In2CaI2Br2 (C2/m) | r2SCAN + spin-orbit coupling | valence-band spin splitting 0.00 meV | α (VB spin splitting) 0.00 eV Å | conduction-band spin splitting 0.00 meV | CB spin-splitting coefficient α 0.00 eV Å
C13H18F3NO4 (P21) | r2SCAN + spin-orbit coupling | valence-band spin splitting 1 meV | conduction-band spin splitting 0.00 meV
Mg2Ga2Te2S3 (P-3m1) | r2SCAN + spin-orbit coupling | valence-band spin splitting 0.00 meV | α (VB spin splitting) 0.00 eV Å | conduction-band spin splitting 0.00 meV | CB spin-splitting coefficient α 0.00 eV Å
K2CdZnCl6 (R-3) | r2SCAN + spin-orbit coupling | valence-band spin splitting 0.00 meV | α (VB spin splitting) 0.00 eV Å | conduction-band spin splitting 0.00 meV | CB spin-splitting coefficient α 0.00 eV Å
MgLiRbS2 (I-4m2) | r2SCAN + spin-orbit coupling | valence-band spin splitting 18 meV | conduction-band spin splitting 0.00 meV
InCd2TlCl8 (C2/m) | r2SCAN + spin-orbit coupling | valence-band spin splitting 0.00 meV | α (VB spin splitting) 0.00 eV Å | conduction-band spin splitting 0.00 meV | CB spin-splitting coefficient α 0.00 eV Å
CuAgTl2Cl4 (I-42m) | r2SCAN + spin-orbit coupling | valence-band spin splitting 3 meV | α (VB spin splitting) 0.05 eV Å | conduction-band spin splitting 11 meV | CB spin-splitting coefficient α 0.23 eV Å
Tl2K3CsBr6 (C2/m) | r2SCAN + spin-orbit coupling | valence-band spin splitting 0.00 meV | α (VB spin splitting) 0.00 eV Å | conduction-band spin splitting 0.00 meV | CB spin-splitting coefficient α 0.00 eV Å
ZnBaSe2 (P4_2/m) | r2SCAN + spin-orbit coupling | valence-band spin splitting 0.00 meV | α (VB spin splitting) 0.00 eV Å | conduction-band spin splitting 0.00 meV | CB spin-splitting coefficient α 0.00 eV Å
Li2O2 (R3m) | r2SCAN + spin-orbit coupling | valence-band spin splitting 0.00 meV | conduction-band spin splitting 0.00 meV
Bi3Mg6Sb (Cmc2_1) | r2SCAN + spin-orbit coupling | valence-band spin splitting 0.00 meV | α (VB spin splitting) 0.28 eV Å | conduction-band spin splitting 0.00 meV
InPt2Zr2Sb (I-42d) | r2SCAN + spin-orbit coupling | valence-band spin splitting 0.00 meV | conduction-band spin splitting 31 meV | CB spin-splitting coefficient α 0.34 eV Å
Cs6PoO6 (R-3) | r2SCAN + spin-orbit coupling | valence-band spin splitting 0.00 meV | α (VB spin splitting) 0.00 eV Å | conduction-band spin splitting 0.00 meV | CB spin-splitting coefficient α 0.00 eV Å
TiY3Rb3Se8 (R-3m) | r2SCAN + spin-orbit coupling | valence-band spin splitting 0.00 meV | α (VB spin splitting) 0.00 eV Å | conduction-band spin splitting 0.00 meV | CB spin-splitting coefficient α 0.00 eV Å
ordered Mg0.5Hg0.5S (Cm) | r2SCAN + spin-orbit coupling | valence-band spin splitting 7 meV | α (VB spin splitting) 0.32 eV Å | conduction-band spin splitting 0.00 meV | CB spin-splitting coefficient α 0.12 eV Å
GaRbPo2 (I4/mcm) | r2SCAN + spin-orbit coupling | valence-band spin splitting 0.00 meV | α (VB spin splitting) 0.00 eV Å | conduction-band spin splitting 0.00 meV | CB spin-splitting coefficient α 0.00 eV Å
C30H24N4 (P-1) | r2SCAN + spin-orbit coupling | valence-band spin splitting 0.00 meV | α (VB spin splitting) 0.00 eV Å | conduction-band spin splitting 0.00 meV | CB spin-splitting coefficient α 0.00 eV Å
RaSr2Y6O12 (P-6) | r2SCAN + spin-orbit coupling | valence-band spin splitting 0.00 meV | conduction-band spin splitting 0.00 meV
InTlNa2Se4 (I-4) | r2SCAN + spin-orbit coupling | valence-band spin splitting 8 meV | α (VB spin splitting) 0.15 eV Å | conduction-band spin splitting 0.00 meV
NaLiHgTe2 (C2/m) | r2SCAN + spin-orbit coupling | valence-band spin splitting 0.00 meV | α (VB spin splitting) 0.00 eV Å | conduction-band spin splitting 0.00 meV | CB spin-splitting coefficient α 0.00 eV Å
SnSr4O6 (R-3c) | r2SCAN + spin-orbit coupling | valence-band spin splitting 0.00 meV | α (VB spin splitting) 0.00 eV Å | conduction-band spin splitting 0.00 meV | CB spin-splitting coefficient α 0.00 eV Å
NiCuBiSe3 (P2_12_12_1) | r2SCAN + spin-orbit coupling | valence-band spin splitting 2 meV | conduction-band spin splitting 16 meV
K2Au2P2Se6 (C2/m) | r2SCAN + spin-orbit coupling | valence-band spin splitting 0.00 meV | α (VB spin splitting) 0.00 eV Å | conduction-band spin splitting 0.00 meV | CB spin-splitting coefficient α 0.00 eV Å
CsAlH2 (Cmcm) | r2SCAN + spin-orbit coupling | valence-band spin splitting 0.00 meV | α (VB spin splitting) 0.00 eV Å | conduction-band spin splitting 0.00 meV | CB spin-splitting coefficient α 0.00 eV Å